Calculated properties

At the r²SCAN level, V_Al near the Si₃N₄/Al₀.₂₅Ga₀.₇₅N interface on the polar faces of Al₀.₂₅Ga₀.₇₅N (at 3.2 Å into Al₀.₂₅Ga₀.₇₅N off interface 1, the Al₀.₂₅Ga₀.₇₅N (0001) metal-polar face bordering Si₃N₄, with bonds to 4 N) (remark: one site in one model; the defect moves or rebonds away from this site; the same calculation in HSE06 missed its lab check) shows a thermodynamic charge-state transition energy (0/-1) from the valence band top of Al₀.₂₅Ga₀.₇₅N of 0.97 eV and a thermodynamic charge-state transition energy (-1/-2) from the valence band top of Al₀.₂₅Ga₀.₇₅N of 1.36 eV.